First-principles data

r²SCAN with HSE06 band edges gives a Na-on-Sn substitution in inverse spinel Zn2SnO4 in P4122 (remark: a charge may not be stable) an E_ZPL (electron capture, initial charge 0) of 1.64 eV, an E_rel (e⁻ capture at q = 0) of 1.29 eV, an average phonon energy ⟨ħω⟩ for electron trapping at a defect of charge 0 of 82 meV, a lower-bound estimate of the Huang–Rhys parameter S for electron trapping in charge state 0 of 15.8 and a classical barrier height E_b for radiationless electron capture at defect charge 0 of 0.02 eV. PBEsol on HSE06 geometries gives Tc on Mg's site in MgO in Fm-3m (charge +2, spin 3/2, about Oh symmetry, nucleus: Tc with 6 O at 2.02 Å, part of the defect and with the most spin) (remark: not checked against measurements) a ⁹⁹Tc quadrupole coupling χ = eQV_zz/h of 0.00 MHz. r2SCAN meta-GGA predicts that a Ga atom (bonded to 4 O; 3.40 Å from the defect) at an O vacancy holding one H (charge -1; as H on metal; the missing O was bonded to 2 In, 1 Ga and 1 Zn; nearest metals In at 1.7 Å, Ga at 1.8 Å, Zn at 2.3 Å, In at 2.5 Å and Zn at 3.8 Å) in amorphous 4:1:1 indium-gallium-zinc oxide (remark: such values missed their lab check; a learned potential made the glass; metals trap two of the electrons, and in HSE06 such forms are almost never as stable as charge +1) has a ⁷¹Ga quadrupole coupling constant (C_Q) of 19.1 MHz and a quadrupolar asymmetry of 0.67. harmonic transition-state theory on r²SCAN+rVV10//rev-vdW-DF2 predicts that the reaction Al(C2H5)2(EtCp)* → Al(C2H5)(EtCp)* + C2H5* on Al-terminated NiAl(100) (remark: the same calculation in rev-vdW-DF2 missed its lab check on barriers) has a log10 of the reaction probability per gas-surface collision at 300 °C of 0.0. r²SCAN ΔSCF predicts that a Sr-on-Hf substitution in ordered Hf0.5Zr0.5O2 in Pc (polar orthorhombic phase, Hf and Zr in alternate (001) planes, charge 0, atom: O with 1 O at 1.49 Å, 1 Hf at 2.13 Å, 1 Zr at 2.19 Å and 1 Sr at 2.61 Å, 2.6 Å from the defect) (remark: such values missed their lab check; less sure, as charge may have moved towards the hole) has an O 1s binding energy shift with respect to the corresponding site in the pristine bulk of 3.09 eV, an O 1s core-level shift with respect to the site-averaged pristine bulk value of 2.87 eV and a final-state term of the O 1s CLS (referenced to the equivalent site in the defect-free bulk) of -0.02 eV. DFT (PBEsol) predicts that the band of the Si-Si stretch of SiH2 bonded to C and Si (mixed with the motion of the slab's own bonds; one mode per cell) at the reacting site after the step SiH3CH3(g) → SiH2CH3* + H* (at the two atoms of one dimer (bare Si and bare Si)) on bare Si0.25Ge0.75(001)-2×1 (2.5 nm² cell) (remark: the product may have lower forms) has a mean bond distance of the stretching bonds of 2.344 Å. transition-state theory on HSE06-D3(BJ)//r²SCAN+rVV10 with a CCSD(T) cluster correction gives the reaction O-TiBr3* + H2O → O-TiBr2(OH)* + HBr (co-reactant's ligand exchange; following O-H* + TiBr4 → O-TiBr3* + HBr; the grafted Ti is bonded to one O of the surface) on α-cristobalite SiO2(101) with a single-silanol density of 4.9 nm⁻² (1.63 nm² cell) (remark: r2SCAN+rVV10 missed its lab check on barriers) a log10 of the reaction rate per free site (s⁻¹) from the gas phase at 1 Torr and 200 °C of -0.2, a log10 of the reaction rate per free site (s⁻¹) from the gas phase at 1 Torr and 300 °C of -0.1, a log10 of the reaction rate per free site (s⁻¹) from the gas phase at 1 Torr and 400 °C of 0.0, a log10 of the first-order rate constant in s⁻¹ for barrier crossing from the adsorbed state at 100 °C of -1.0, a log10 of the first-order rate constant in s⁻¹ for barrier crossing from the adsorbed state at 200 °C of 1.7 and a log10 of the first-order rate constant in s⁻¹ for barrier crossing from the adsorbed state at 300 °C of 3.5. rev-vdW-DF2//r²SCAN+rVV10 gives Br-substituted m-HfO2(-111), initially bare, with 6.9 O per nm² removed and 2 Br added for each (1.31 nm² cell) (remark: a rebuilt layer, which a real surface needn't reach) a vacuum-level shift ΔE_vac from the unmodified surface, with the slab-interior potential as reference of 1.82 eV. r²SCAN on HSE06 geometries predicts that the F–Ge complex (F_O–Ge_Al) in alpha-Al2O3 (charge +1, spin 1/2, about C1 symmetry, nucleus: O with 1 Ge at 1.88 Å and 3 Al at 1.89 to 2.05 Å, 1.88 Å from the atom with the most spin) (remark: this charge is never the stable one; the sign means little, as η is near 1) has an electric quadrupole interaction constant eQV_zz/h of O-17 of 2.93 MHz. DD-r²SCAN predicts that Cl at a substitutional site in diamond (C) (net spin 2 μB at charge -1 and 1 μB at charge -2) (remark: such barriers missed their lab check, and real ones can be far lower) has an electron capture barrier E_b (classical, CCD, initial charge state q = -1) of 0.01 eV and a Marcus barrier for electron capture in charge state -1 of 0.00 eV. r²SCAN+rVV10 gives NO on a Ge(100)-(2×1) slab whose dimer atoms each carry one Cl (coverage 0.78 per nm², intact) (remark: at best metastable, as a reacted form is lower in r2SCAN+rVV10) a shortest adsorbate-surface N(ads)···Ge(surf) contact (non-bonded) of 2.93 Å and a largest N-O bond length change, adsorbed minus free molecule of -0.002 Å. r²SCAN+rVV10 gives an isolated slab with 6 metal-atom layers built from bulk P21/c ZrO2 in the (001) orientation (2×1 cell, bare, doped with 1 La for Zr and 1 F for O per 54 Å² cell, dopants in the outermost cation layer) (remark: not checked against measurements) a mean effective co-ordination number of lanthanum of 3.7, a mean lanthanum bond length ⟨d⟩ of 2.290 Å, an average Bader charge on the lanthanum atoms of 2.18 e, a mean count of cations coordinating F of 2, a mean fluorine bond length ⟨d⟩ of 2.360 Å and an average Bader charge on the fluorine atoms of -0.81 e. HSE06 on r²SCAN geometries gives an In atom (bonded to 7 O; 2.73 Å from the defect) at interstitial H (charge +1; as a hydroxyl; nearest metals In at 2.5 Å, In at 2.6 Å, In at 2.7 Å, In at 2.7 Å and Ga at 3.2 Å) in amorphous In-Ga-O with In:Ga = 2:1 (remark: such values missed their lab check, which had only other elements; a learned potential made the glass) a ¹¹⁵In quadrupole coupling C_Q (eQV_zz/h) of -132 MHz. transition-state theory on PBE0-D3(BJ) gives the gas-phase reaction ZrCl3(OtBu) → ZrCl3(OH) + Me2C=CH2 (remark: not checked against measurements) a log10 k_uni (s⁻¹) in the high-pressure limit at 400 °C of -0.9. r2SCAN meta-GGA predicts that an O atom (neighbours Ga at 1.80 Å (which has 3 O), Ga at 1.90 Å (4 O), Ga at 1.92 Å (5 O); 2.82 Å from the defect) at an O vacancy holding one H (charge +1; as H on metal; the missing O was bonded to 3 Ga; nearest metals Ga at 1.7 Å, Ga at 1.8 Å, Ga at 2.6 Å, Ga at 3.3 Å and Ga at 3.4 Å) in amorphous Ga-Zn-O with Ga:Zn = 5:1 (remark: such values missed their lab check; a learned potential made the glass; includes a lasting rearrangement of the glass) has a ¹⁷O QCC (C_Q) of 4.25 MHz and a quadrupolar asymmetry of 0.41. r2SCAN meta-GGA gives an O atom (bonded to 4 In and 1 Zn; to 3 In and 1 Zn without the defect; 3.08 Å from the defect) at an O vacancy (charge 0; the missing O was bonded to 4 In; nearest metals In at 2.0 Å, In at 2.1 Å, In at 2.2 Å, In at 2.6 Å and Ga at 3.5 Å) in amorphous 3:1:2 indium-gallium-zinc oxide (remark: not checked against measurements; a learned potential made the glass; includes a lasting rearrangement of the glass; with the core hole its sign may differ) an initial-state contribution to the O 1s binding energy shift from the average over O atoms in the defect-free film of -0.07 eV and an O 1s binding energy shift in the initial-state approximation, relative to the same atom without the defect of 0.07 eV. r2SCAN meta-GGA gives a Re-on-Cu substitution in CuAl2 in I4/mcm a Bader charge on Re of -4.57 e, a Re magnetic moment of 0 Bohr magnetons, an Ω_rel of 7.3 Å3, a closest Re-Cu contact of 2.51 Å and a closest Re-Al contact of 2.56 Å. r2SCAN meta-GGA gives interstitial Li at the Si core of the 90° Shockley partial in SiC in F-43m (Burgers vector 1/6⟨112⟩, line along ⟨110⟩, glide plane (111), core structure: glide set, with the double-period reconstruction, one defect per 12.3 Å of line) (remark: this method missed its lab check in Si) a defect–dislocation interaction energy at defect charge q = +1, with attraction counted as positive of 0.51 eV. r²SCAN + one-dimensional multiphonon theory with HSE06 coupling gives the Al–Li complex (Al_Ga–Li_Ga) in wurtzite GaN in P63mc (net spin 1 μB at charge -1 and 0 μB at charge -2) (remark: from an extrapolated curve; other routes probably dominate; such values missed their lab check badly, and real capture can be far faster) a hole capture cross-section σ_p at 300 K via direct multiphonon emission, defect charge q = -2 before capture of 5.3e-16 cm². PBEsol ΔSCF on r²SCAN+rVV10 geometries gives a C atom (bonded to 2 H, C and Ga; C-C 1.52 Å, C-Ga 2.00 Å) of intact adsorbed GaEt3 on bare Co(0001) (coverage 1.19 per nm²) (remark: not checked against measurements; at best metastable, as a reacted form is lower) a core-level C 1s binding-energy shift (relative to C bonded to 2 H, C and Ga in gaseous GaEt3, after adding the adsorbate-free surface's work function) of -1.19 eV. r2SCAN meta-GGA gives an O atom (bonded to 3 In and 1 Ga; 3.94 Å from the defect) at interstitial H (charge +1; as a hydroxyl; nearest metals Zn at 2.5 Å, In at 2.8 Å, In at 2.9 Å, In at 2.9 Å and In at 3.0 Å) in amorphous In-Ga-Zn oxide (In:Ga:Zn = 10:1:1) (remark: such values missed their lab check; a learned potential made the glass; the sign means little, as η is near 1) a ¹⁷O QCC (C_Q) of -2.23 MHz and a quadrupolar asymmetry of 0.90. LAK on r²SCAN geometries gives an O atom (neighbours Ga at 1.85 Å (which has 4 O), Ga at 1.86 Å (4 O), In at 2.23 Å (5 O); 2.84 Å from the defect) at an O vacancy holding one H (charge +1; as H on metal; the missing O was bonded to 1 In and 2 Ga; nearest metals Ga at 2.1 Å, In at 2.5 Å, Ga at 2.6 Å, Ga at 3.2 Å and Ga at 3.4 Å) in amorphous 1:4:1 indium-gallium-zinc oxide (remark: such values missed their lab check; a learned potential made the glass) a ¹⁷O QCC (C_Q) of 5.49 MHz and a quadrupolar asymmetry of 0.24. r²SCAN + transition-state theory with a kT/h prefactor gives a Ge•(Si₂Ge) dangling bond near the relaxed Si0.25Ge0.75(001)/SiO2 boundary (1.4 Å into the Si0.25Ge0.75 from interface 1, total charge +1, reaction: Ge-H → bare Ge + H in a nearby bond) (remark: one path at one site in one model; the same calculation in HSE06 missed its lab check) a common logarithm of the zero-point-corrected back-reaction rate in s⁻¹ at 125 °C of 6.9 and a common logarithm of the zero-point-corrected back-reaction rate in s⁻¹ at 400 °C of 9.6. HSE06 hybrid DFT predicts that the Mg–S complex (Mg_Ga–S_O) in monoclinic Ga2O3 (charge 0, spin 1/2, on the O site with 3 Ga at a mean 1.91 Å and the Ga site with 6 O at a mean 2.00 Å, about C1 symmetry, nucleus: Ga with 6 O at 1.92 to 2.07 Å, 3.19 Å from the atom with the most spin) (remark: this charge is never the stable one) has a C_Q(⁶⁹Ga) of 9.97 MHz, a η_EFG of 0.38, a Voronoi spin population of the atom of -0.003 electrons, a s contribution to the site's PAW-sphere spin magnetisation of -0.001 electrons and a p contribution to the site's PAW-sphere spin magnetisation of -0.002 electrons.